Calculated properties

## Pb3AsPO8 (R3m, #160)
PBE0@PBE results
theoretical electronic band gap: 5.15 eV

## WMoO6 (P4cc), -2.25% biaxial strain in the (001) plane
GGA-PBEsol results
ΔE vs. the undeformed cell: 7.814 meV atom⁻¹
average in-plane stress (tensile positive): -4.240 GPa

## SrCd2As2 (P-3m1, #164)
HSE03 results
theoretical electronic band gap: 0.67 eV

## orthorhombic iron(II) disulfide, +1% biaxial strain in the (001) plane
GGA-PBEsol results
theoretical smallest direct gap: 1.008 eV